DFT results

At the r²SCAN level, the (11-20) surface of Sc4PdZnGa2 (R-3m) (9.3 Å film) shows a surface energy γ of 1.35 J m-2.
According to r²SCAN, the (100) surface of V7Ge (I4/mmm) (6.3 Å film) has a density of states within about 0.2 eV of the Fermi energy of 1.510 states/eV per atom.